Computed values

According to r2SCAN+rVV10, Na/Nb co-doped SrTiO<sub>3</sub> perovskite (2 Na replacing Sr and 2 Nb replacing Ti per 8 f.u.) (one quasi-random cell, stress-free, space group P1, pseudocubic axes a ≤ b ≤ c) (remark: this method missed its lab check; functionals give different space groups; the cell is polar, so this may be a frozen ferroelectric's response; its force constants are noisier than usual; omits the quantum motion that keeps real SrTiO3 non-polar) has an ω<sub>soft</sub> (E ∥ a) of 40 cm-1, a soft-mode frequency ω<sub>s</sub> in the b direction of 127 cm-1, a wavenumber of the soft transverse optical phonon polarised along c of 40 cm-1, a soft-mode fraction of the ionic dielectric tensor component ε<sub>ion</sub>,aa of 0.11, a soft-mode fraction of the ionic dielectric constant along b of 0.14 and a c-axis soft-mode contribution normalized to the c-axis ionic dielectric constant of 0.11.

At the HSE06 level, an iron-on-dysprosium substitution in cubic Dy2O3 (at the 8a Wyckoff position with 6 O nearest neighbours, average distance 2.28 Å) (remark: this method missed its lab check) shows a lower end of the stable charge-state range of -1 e.

At the r2SCAN+rVV10 on rescaled rev-vdW-DF2 geometries level, outward hopping of atomic nitrogen at Si-terminated tetragonal WSi<sub>2</sub>(112) (the most weakly bound atom of an adsorbed layer of 9.7 N atoms/nm² (8 per cell), with the others left on the surface, from its most stable site up to 2.15 Å deep to that on the surface) (remark: not checked against measurements; the layer reconstructs the surface, and other reconstructions may be lower; the highest saddle may be that of a move along the surface) shows an overall electronic energy barrier (w/o ZPVE) of 1.11 eV.

According to HSE06, the arsenic vacancy with an added chlorine atom near the interface of Al<sub>2</sub>O<sub>3</sub> deposited on cation-terminated In<sub>0.5</sub>Ga<sub>0.5</sub>As(001) (2.0 Å into the In0.5Ga0.5As from interface 1, the upper cation-terminated (001) face of In0.5Ga0.5As against Al2O3) (remark: one site in one model; a metastable level; this method missed its lab check) has an E(+1/0) − E<sub>V</sub>, with E<sub>V</sub> of In<sub>0.5</sub>Ga<sub>0.5</sub>As of 0.34 eV.